Calculated properties

[r²SCAN+rVV10] hydroxylated β-Ga2O3(010), with 5.8 terminal OH and 5.8 bridging OH per nm², reaction O-H* + Sn(NMe2)4 → O-Sn(NMe2)3* + HNMe2 (first ligand exchange), 1.37 nm² cell: slab HOMO energy vs. vacuum after reaction (any gas-phase product removed) = -4.99 eV, energy of the slab's lowest unoccupied state relative to the vacuum level after reaction and removal of any gas-phase product = -3.12 eV, outward dipole of the supercell after the reaction and removal of any gaseous by-product, minus that of the pre-reaction surface = 0.29 e Å
[HSE06 on r²SCAN geometries] amorphous phase of In-Ga-Zn-O with 10:1:1 cation stoichiometry, O atom (bonded to 2 In and 1 Zn; 3.23 Å from the defect) at an O vacancy with one H 2.5 Å away (charge -1; as H on metal; the missing O was bonded to 2 In and 1 Ga; the metals nearest to the vacant site are In at 1.4 Å, Ga at 1.6 Å, In at 2.2 Å, In at 3.2 Å and In at 3.5 Å) (remark: such values missed their lab check; a learned potential made the glass; metals trap two of the electrons, and in HSE06 such forms are almost never as stable as charge +1): C_Q (e²qQ/h) of ¹⁷O = 4.41 MHz
[r²SCAN+rVV10] LiF(100) surface, top Li atom (originally bonded to 5 F) carrying 1 OH (the surface has 1 F fewer), in-plane supercell area: 1.18 nm2: QTAIM charge of the Li atom = 0.91 e, total Bader charge of the ligands = -0.88 e, Δz of the Li atom (positive outward) = 0.00 Å, minimum Li-surface bond length = 1.94 Å, number of surface atoms still bonded to the Li atom = 4
[a mean-field microkinetic model on rev-vdW-DF2 (worse than guessing on published processes)] thermal ALD of Mo on Mo(111) from Mo(C6H6)2, then HCOOH, doses: 10 Pa for 2 s then 100 Pa for 10 s, with 5 s purges (remark: this model missed its lab check; the model has no sink for the precursor's carbon, so any that stays limits growth; saturation is unsure, as dense layers rebuild the surface; no growth of Mo, with solid MoC favoured; that may be false, as this functional puts deposition too far uphill): net Mo growth per cycle at 300 °C = 0.12 atoms/nm²
[harmonic transition-state theory on RPBE//rev-vdW-DF2] *N₂H₄ → *NH₂NH + *H on CH₂CHCH₂*-precovered Ru(0001), 2.9 CH₂CHCH₂* nm⁻², periodic surface cell of 1.02 square nanometres: decadic logarithm of the forward rate coefficient in s⁻¹ at 200 °C = 7.2, decadic logarithm of the forward rate coefficient in s⁻¹ at 300 °C = 8.3, decadic logarithm of the forward rate coefficient in s⁻¹ at 400 °C = 9.0, log10 k_b (s⁻¹ per site, unit coverages) at 300 °C = 1.7
[HSE06] Ge monovacancy near the interface between Al₂O₃ and Ge(001), on the Ge side, 4.7 Å from interface 1 (Al₂O₃ on the top (001) face of Ge), site with 4 Ge nearest neighbors (remark: one site in one model): net spin polarization N↑ − N↓ in charge state -1 = 1 μ_B, minimum Ge–Ge distance across the vacancy (q = -1) = 3.22 Å, Hirshfeld spin moment of the Ge atom carrying the most spin, charge state -1 = 0.15 μ_B
[HISS] oxygen vacancy in amorphous gallium–zinc oxide (Ga:Zn atomic ratio 1:5) (remark: a learned potential made the glass; not checked against measurements; in r2SCAN it would probably ionise first at most sites; a larger cell would probably lower r2SCAN's barrier at most sites): σ(E_m,min) over sites, single vacancy hop, q = 0 = 0.59 eV
[PBEsol ΔSCF on r²SCAN geometries] zinc blende cadmium telluride [F-43m], Sn_Cd, charge +2, atom: Cd with 4 Te at 2.81 to 2.96 Å, 4.7 Å from the defect (remark: such values missed their lab check, which had only other elements): Cd 3d BE shift vs. pristine crystal = 0.53 eV
[B2GP-PLYP-D3(BJ)//ωB97X-D3(BJ)] gas-phase dissociation RhCp(CO)(NCMe) → RhCp(NCMe) + CO, NCMe: acetonitrile (remark: not checked against measurements): ΔE_diss(0 K) = 1.85 eV
[r²SCAN] cubic scandia, nearest-neighbor Al_Sc–F_O pair, charge state -1, at the Sc site with 6 O neighbors at 2.12 Å (remark: such values missed their lab check): oxygen 1s initial-state core-level shift (CLS) in binding energy with respect to the pristine crystal, for the one atom with the lower value among 2 inequivalent types 2.0 Å from the center of the defect = -0.34 eV, initial-state chemical shift of the oxygen 1s binding energy, referenced to the perfect lattice, for the atom with the higher value of 2 distinct kinds lying 2.0 Å from the centre of the defect = -0.21 eV, O 1s core-electron binding energy shift ΔCEBE referenced to defect-free bulk (initial-state model, mean of 2 atoms at a distance of 2.2 Å from the defect centre) = -0.27 eV, initial-state shift in O 1s core-electron binding energy (ΔCEBE) from its perfect-crystal value, for a single atom 2.8 Å from the defect center = -0.15 eV, initial-state shift in O 1s core-electron binding energy (ΔCEBE) from its perfect-crystal value, for a single atom 3.3 Å from the defect center = -0.20 eV, oxygen 1s initial-state core-level shift (CLS) in binding energy with respect to the pristine crystal, for the one atom with the lower value among 2 inequivalent types 3.4 Å from the center of the defect = -0.34 eV
[B3LYP-D4/C-PCM] TS1 for Al–N cleavage by HCl in the AlN cluster model AlCl₂(H₂O)-NHAl(OH)₂(H₂O) in aqueous solution, 3 further explicit waters, etchant at 1 mol/L, its parts already together, a path on which the metal first binds the new group; at this point: Al-Cl forms: aluminum–nitrogen separation along the bond to the leaving group = 1.926 Å, absolute value of the imaginary frequency = 46 cm^-1, Al-Cl distance (forming bond) = 2.660 Å, ∠(forming bond, bond to LG) = 83 deg
[r²SCAN] ZB indium(III) phosphide, nearest-neighbor Cd_In–Hᵢ pair, charge 0, C3v symmetry, local vibrational mode: the highest of 3 found about its light atoms, mainly a stretch of P-H: anharmonic fundamental wavenumber without mode coupling = 2331 cm^-1, ν_anh(0→2) = 4603 cm^-1, anharmonic fundamental frequency with H replaced by D = 1685 cm^-1, anharmonic isotopic frequency ratio ν_H/ν_D = 1.383, relative anharmonic shift from the harmonic wavenumber = -3.0 %
[HSE06 ΔSCF on r²SCAN geometries] amorphous InZnO_x (In/Zn = 5/1), In atom (neighbours O at 2.04, 2.08, 2.32, 2.38 and 2.52 Å; H at 1.87 Å; nearest metal In at 3.09 Å; 1.87 Å from the defect) at interstitial H (charge -1; as H on metal; nearest metals In at 1.9 Å, In at 1.9 Å, In at 2.3 Å, In at 3.0 Å and Zn at 3.6 Å) (remark: not checked against measurements; a learned potential made the glass; usually not the lowest form at this charge; without the cell's charged background, about 0.2 eV higher per unit of positive charge): In 3d core-level binding energy shift relative to the In average in the defect-free film = -0.32 eV
[r²SCAN+rVV10] MnCl₂ (bulk) [R-3m], etch reaction MnCl2(s) + 2 CH3CN(g) → MnCl2(CH3CN)2(g): energy change of the overall reaction per etched atom = 0.67 eV
[RPBE//rev-vdW-DF2] SiH4 adsorbed on Si-terminated tetragonal MoSi2(112) precovered with 3.6 (Cp) per nm², periodic surface cell of 1.65 square nanometres (remark: the same calculation in rev-vdW-DF2 missed its lab check on clean surfaces; the search may have missed a lower arrangement of the layer; the clean surface's cell may differ in width): adsorption energy relative to that on the clean surface (positive = destabilized) = 0.08 eV
[HSE06 on r²SCAN geometries] GaN [P63mc], Na on Ga's site at the threading edge (a-type) dislocation, Burgers vector 1/3⟨11-20⟩, line along [0001], glide plane (1-100), core structure: 5/7 ring, one defect per 10.4 Å of line (remark: not checked against measurements): ε(-1/-2) − E_VBM in the bulk = 1.07 eV